Task: estimate the RPBE result for Ru<sub>2</sub>Ni<sub>2</sub>SiGe<sub>3</sub> (space group Pm, No. 6) (lattice fixed to that of Co<sub>2</sub>Ni<sub>2</sub>SiGe<sub>3</sub>).
Answer: near-Fermi-level density of states (DOS, window half-width ≈ 0.2 eV) 0.282 states/eV per atom

Q: What does LDA give for Cu<sub>4</sub>TiS<sub>4</sub> (space group I-42m, No. 121)?
A: The mean atomic volume is 16.2 Å3/atom.

Q: What does PW91 give for a sheet of WSSe (remark: doubtful)?
A: The EA is 4.15 eV.

Task: estimate the GGA-PBEsol result for a 2D sheet of carbon (C) (remark: doubtful).
Answer: work function 4.31 eV